Simulation summary

transition-state theory on HSE06-D3(BJ)//r2SCAN+rVV10 predicts that bis(ethylbenzene)molybdenum adsorbed on a full inhibitor layer of butylphosphonic acid (bound by BuPO3H2 + OH* → PC4H10O3* + H2O; 5.4 per nm²), less one molecule per cell, on amorphous Al2O3 surface bearing 7.2 OH groups per nm² (A = 1.11 nm², P = 10 Pa) (remark: not checked against measurements; crowded by its periodic images; one patch of a glass that a learned potential made; the reference layer relaxed to a lower form; the slab has a lower form; with estimated vibrations) has a log10 θ_mol,eq (fractional, non-reactive) at 250 °C of -6.5.

transition-state theory on ωB97M-V//r2SCAN+rVV10 predicts that bis(ethylcyclopentadienyl)ruthenium adsorbed on a full inhibitor layer of HCOOH (bound by HCOOH + OH* → CHO2* + H2O; 1.4 per nm²) on model SiOCH: methylated a-SiO2, 2.8 Si-CH3 nm⁻², 1.4 OH nm⁻² (A = 1.45 nm², P = 10 Pa) (remark: not checked against measurements; one patch of a glass that a learned potential made; the slab may have a lower form; with estimated vibrations) has a log10 θ_mol,eq (fractional, non-reactive) at 250 °C of -7.8.

transition-state theory on rev-vdW-DF2//r2SCAN+rVV10 predicts that tetrakis(dimethylamido)hafnium adsorbed on a full inhibitor layer of ethanol (bound by EtOH + OH* → C2H5O* + H2O; 5.6 per nm²) on Cu2O(100) surface bearing 5.6 bridging OH groups per nm², representing the native oxide of copper (A = 1.43 nm², P = 10 Pa) (remark: not checked against measurements; with estimated vibrations) has a log10 θ_mol,eq (fractional, non-reactive) at 250 °C of -11.1.

transition-state theory on r2SCAN+rVV10 gives tetrakis(tert-butoxo)hafnium adsorbed on a full inhibitor layer of butanal (bound by butanal → C4H8O*; 0.9 per nm²) on a-Si3N4 surface bearing 4.3 NH2 groups and 4.3 NH groups per nm² (A = 1.16 nm², P = 10 Pa) (remark: not checked against measurements; crowded by its periodic images; one patch of a glass that a learned potential made; the slab has a lower form; with estimated vibrations) a log10 θ_mol,eq (fractional, non-reactive) at 250 °C of -4.2.

transition-state theory on ωB97M-V//r2SCAN+rVV10 gives butanal adsorbed on 2×1-reconstructed Si(100) with both atoms of each dimer terminated by one H apiece (A = 1.18 nm², P = 10 Pa) (remark: not checked against measurements) a log10 θ_mol,eq (fractional, non-reactive) at 250 °C of -8.7.

transition-state theory on optB88-vdW//r2SCAN+rVV10 gives tetrakis(dimethylamido)hafnium adsorbed on a full inhibitor layer of iodoethane (bound by EtI → C2H5* + I*; 1.7 per nm²), less one molecule per cell, on amorphous HfO2 surface bearing 6.7 OH groups per nm² (A = 1.19 nm², P = 10 Pa) (remark: not checked against measurements; one patch of a glass that a learned potential made; with estimated vibrations) a log10 θ_mol,eq (fractional, non-reactive) at 250 °C of -3.8.

transition-state theory on r2SCAN+rVV10 predicts that bis(ethylcyclopentadienyl)ruthenium adsorbed on a full inhibitor layer of pivalic acid (bound by tBuCOOH → C5H9O2* + ½ H2; 3.4 per nm²), less one molecule per cell, on clean Cu(111) surface (A = 1.48 nm², P = 10 Pa) (remark: not checked against measurements; the inhibitors move aside, over an unknown barrier; with estimated vibrations) has a log10 θ_mol,eq (fractional, non-reactive) at 250 °C of -7.3.

transition-state theory on rev-vdW-DF2//r2SCAN+rVV10 predicts that bis(cyclopentadienyl)dimethylhafnium adsorbed on a full inhibitor layer of acetylacetone (enol) (bound by Hacac → C5H7O2* + ½ H2; 2.7 per nm²), less one molecule per cell, on bare W(110) (1.48 nm² cell, gas at 10 Pa) (remark: not checked against measurements; with estimated vibrations) has a log10 θ_mol,eq (fractional, non-reactive) at 250 °C of -0.1.